DFT results

Within PBE0, the (010) surface of BaH2 (space group Pnma) (8.2 Å film) is found to have a CBM depth below vacuum of 0.52 eV.

Within PBEsol, the (010) surface of Al2 As3 In3 P2 (space group #8) (6.2 Å thick film) is found to have an ionisation energy of 5.28 eV.